[hybrid DFT (HSE06)] monoclinic ZrO2 [P21/c], Si on Zr's site next to Si on Zr's site, charge -1, spin 1/2, about C1 symmetry, nucleus: O with 4 Zr at 2.14 to 2.29 Å, 3.91 Å from the atom with the most spin (remark: this charge is never the stable one): isotropic ¹⁷O hyperfine coupling a = -2.25 MHz, axial ¹⁷O hyperfine coupling b (A∥ = a + 2b) = -3.68 MHz, quadrupole coupling eQVzz/h of ¹⁷O = -1.09 MHz, field-gradient asymmetry η = 0.18, net spin on the atom (in its Voronoi cell) = 0.042 electrons, net p spin on the atom (in its PAW sphere) = 0.012 electrons
[DFT (r2SCAN)] V_Si + 2 H near the Si₄O₅N₂/Si(001) interface, 3.4 Å into the Si from interface 1 (remark: one site in one model; a nearby site is lower; a lower state of another sort isn't counted; a broken-symmetry spin state; not checked against measurements): binding energy (positive if bound) relative to 2 separate atoms of interstitial H 5.5 Å into the Si (Fermi level at the VBM of Si) = 3.66 eV, binding energy (positive if bound) relative to 2 separate atoms of interstitial H 5.5 Å into the Si (Fermi level at mid-gap of Si) = 4.42 eV
[RPBE on r2SCAN geometries] tungsten nitride WN [Pm-3m], potassium substitutional on tungsten (K(W)), rich limits set by the pure elements or spontaneous vacancies, ignoring other compounds (remark: not checked against measurements): solution energy (W-rich, K from bulk K) = 7.53 eV, solution energy (N-rich, K from bulk K) = 7.06 eV
[r2SCAN-D4/SMD//B3LYP-D4] silicon nitride wet-etch step in which H2O cleaves the Si-N bond of the model cluster Si(NHSiH₃)(NH₂)₂-NHSiH₃ in aqueous solution, 3 further explicit waters, in pure water, associative path (remark: this method missed its lab check): Gibbs energy of the fourth intermediate relative to the separated reactants (adduct, 25 °C) = 4.8 kJ/mol, Gibbs energy of the fifth intermediate relative to the separated reactants (adduct, 25 °C) = 9.3 kJ/mol
[hybrid DFT (HSE06)] O vacancy with added H and F near the interface of orthorhombic Hf0.5Zr0.5O2(100) on amorphous SiO2, 0.7 Å into the orthorhombic Hf0.5Zr0.5O2 from interface 1 (remark: one site in one model; a metastable level; this method missed its lab check): transition level above valence band of orthorhombic Hf0.5Zr0.5O2 (+2/+1) = 5.34 eV, transition level above valence band of orthorhombic Hf0.5Zr0.5O2 (-1/-2) = 5.15 eV
[PBEsol on HSE06 geometries] theta-Al₂O₃, hafnium substitutional on aluminum (Hf(Al)), charge 0, spin 1/2, on the Al site with 6 O at a mean 1.93 Å, about Cs symmetry, nucleus: Al with 4 O at 1.76 to 1.79 Å, 3.0 Å from the atom with the most spin, mean of 2 alike: net spin on the atom (in its Voronoi cell) = 0.086 electrons
[DFT (PBEsol)] isolated Zn adatom at the B-type step (triangular microfacet) on Ir(111) (remark: the same calculation in r2SCAN+rVV10 missed its lab check on metal adatoms): adsorption energy at the step's foot, from the free atom (negative if bound) = -2.728 eV
[DFT (r2SCAN)] interstitial F at the coincidence interface of Si-terminated NiSi2(111) with N-terminated TiN(111), most stable site, one solute atom per 0.88 nm², matched at 7:12 surface cells, rotated by 10.9°, TiN strained by -2.8% and -2.8% (remark: an idealized interface, with no sites tried inside the TiN): shortest F-Si distance from the solute = 1.65 Å, Bader charge of the F solute = -0.91 e, Voronoi volume of the F solute = 14.4 Å³
[HSE06 on r2SCAN+rVV10 geometries] wurtzite GaN co-doped with Be (4.17% of cation sites) and Ti (4.17% of cation sites), stress-free, one quasi-random Ga44Be2Ti2N48 cell, lowest unconstrained path found for polarization reversal in 48 formula units (remark: not checked against measurements): switching barrier = 104.6 meV per formula unit
[DFT (r2SCAN)] amorphous gallium-zinc oxide (5:1 Ga:Zn), Ga atom (bonded to 4 O; 2.94 Å from the defect) at interstitial H (charge -1; as H on metal; nearest metals Ga at 1.5 Å, Zn at 2.1 Å, Ga at 2.5 Å, Ga at 2.8 Å and Ga at 2.9 Å) (remark: such values missed their lab check; a learned potential made the glass; usually not the lowest form at this charge): quadrupole coupling C_Q of ⁷¹Ga = -15.1 MHz, field-gradient asymmetry η = 0.65
[r2SCAN+rVV10] vitreous Ga₂O₃, reaction Ga-O + HCl → Ga-Cl + H-O of one molecule with one Ga-O bond, at one 1.85 Å bond picked as typical, with the attacked Ga bonded to 4 O, and the leaving O to 3 Ga at angles of 113° and 130° to the bond (remark: this method missed its lab check on reaction energies; a learned potential made the glass; other bonds change too; the search is unsure in glasses with a metal; the molecule falls apart with no barrier; the attacked bond doesn't fully break; includes a lasting rearrangement of the glass): reaction energy (from the free gas and the empty glass, negative if favourable) = 0.27 eV
[optB88-vdW//rev-vdW-DF2] the reaction CH3CCHC(CH2)O* → CH3CCHCCH2* + O* on Al/Cu-terminated θ-CuAl2(101) (remark: not checked against measurements): reaction energy (each species adsorbed separately) = -1.04 eV
[DFT (PBEsol)] (-111) facet of monoclinic HfO₂ hydroxylated to 2.3 terminal and 2.3 bridging OH sites per nm², band of the O-H stretch of OH bonded to Hf (one mode per cell) at the reacting site before the step O-H* + MoF6 → O-MoF5* + HF, 1.3 nm² cell (remark: not checked against measurements; other bonds also changed, which the equation doesn't show; rough, from few k-points): infrared intensity (per cell, summed over both in-plane directions) = 9.7 km/mol
[r2SCAN+rVV10//rev-vdW-DF2] W(CO)₆ (g) + 18 H₂ (g) = W (s) + 6 CH₄ (g) + 6 H₂O (g) (remark: this method missed its lab check, putting depositions too far uphill): electronic reaction energy = -13.34 eV, reaction free energy with each gas at 1 bar (200 °C) = -6.75 eV, reaction free energy with each gas at 1 bar (300 °C) = -6.00 eV, reaction free energy with each gas at 1 bar (400 °C) = -5.18 eV
[r2SCAN+rVV10] Janus monolayer PbSnTe₂ of SnS type with Sn–Te in the top sublayer and Pb–Te in the bottom sublayer, in a form that is relaxed from a start with the two planes slid opposite ways, and the metals close together between the chalcogens, on the polar form's lattice (remark: not checked against measurements): energy relative to the polar form = 318.57 meV per 4-atom cell
[binary-encounter-Bethe (BEB) theory on G0W0 levels//ωB97X-D3(BJ)] gaseous Cu(acac)(PH3), name: (acetylacetonato)(phosphine)copper (remark: not checked against measurements): electron-impact ionization rate coefficient (Maxwellian electrons, kT = 2 eV) = 9.1e-16 m³/s, electron-impact ionization rate coefficient (Maxwellian electrons, kT = 3 eV) = 5.9e-15 m³/s, electron-impact ionization rate coefficient (Maxwellian electrons, kT = 5 eV) = 3.4e-14 m³/s, electron-impact ionization rate coefficient (Maxwellian electrons, kT = 10 eV) = 1.7e-13 m³/s